Computed values

Calculations on a neutral Lu vacancy in LuBiO4 [C2/c] (24-atom cell) with r2SCAN meta-GGA (remark: doubtful) yield a computed maximum gap around the Fermi energy of 0.693 eV.
Calculations on a Co_Pt center in A15 PtV3 (1 in 8) with DFT (PBEsol) yield a ΔE_sub of 0.97 eV.
Calculations on ordered Bi2Se0.5Te2.5 [No. 10] with HSE06+D3 yield an onset energy of strong light absorption (abs. coeff. 10/μm) of 1.582 eV, a spectral reflectance at 589 nm of 57.88 %, a n(589 nm) of 6.411, a n(193 nm) of 0.920 and an extinction coefficient at 193 nm of 1.294.
Calculations on a two-dimensional (2D) nanosheet of NbAuS3 [No. 11] (1 layer) with r2SCAN+D3(BJ) yield an E_f of -0.71 eV atom⁻¹.
With HSE12s, we obtain for a neutral V_Ag center in CuAg2Mg4 [No. 166] (28-atom cell) an electronic density of states near the Fermi level (within about 0.4 eV) of 0.300 states/eV per atom.
Calculations on a (110) slab of GaNi2Si [No. 123] (5.9 Å film) with r2SCAN meta-GGA yield an E_vac − E_F of 4.87 eV.
Experiment gives CuSeO4 (Pnma) an ordered moment of 0.9 μB (for Cu, 7.2 K). Calculations on CuSeO4 [No. 2] with r2SCAN meta-GGA yield a largest local spin magnetic moment μ_spin of 0.705 μB.
With HSE06 hybrid DFT, we obtain for a Te_I center in a sheet of PbInClI2 (25% Te) (remark: doubtful) a computed maximum gap around the Fermi energy of 0.831 eV, a net magnetic moment of the simulation cell (spin only) of 0.203 μB and a largest local spin magnetic moment μ_spin of 0.061 μB.
With r2SCAN+SOC, we obtain for ZnPt2Ge2 [No. 164] an E_f of -0.30 eV atom⁻¹.
With SCAN, we obtain for the (001) surface of Al2GeO5 [Cmcm] (9.4 Å film) a conduction band minimum below the vacuum level of 3.83 eV.
Calculations on a (100) slab of MnLi2TeO6 [No. 5] (9.5 Å film) with r2SCAN meta-GGA yield a surface energy σ of 1.31 J m⁻².
With DFT-LDA, we obtain for the (110) surface of CoPS [Pmn21] (13.3 Å film) an E_vac − E_F of 5.11 eV.
Calculations on a neutral V_Mo center in MoTa3C2 [No. 156] (24-atom cell, from the pure elements) with SevenNet-0 (machine-learned potential) yield a defect formation energy of 2.95 eV.
Calculations on CrRhPt4 [Cm] with r2SCAN meta-GGA yield a computed electronic band gap of 0.00 eV.
With HSE06 hybrid DFT, we obtain for Cd2K2STe2 [No. 12] an a of 14.83 Å, a b lattice parameter of 4.568 Å and a c-axis length of 8.316 Å.
With r2SCAN meta-GGA, we obtain for Cd4SeTeS2 [No. 38] an E_f of -0.70 eV atom⁻¹.